We ran r²SCAN on YNb6Sn6 in P6/mmm and found that its computed band gap is 0.00 eV.